formula, symmetry, case, functional, calculated band-gap energy [eV]
Hg2ZnSb2 (mercury zinc antimonide), P3m1, +0.5% biaxial strain in the (0001) plane, DFT (PBEsol), 0.00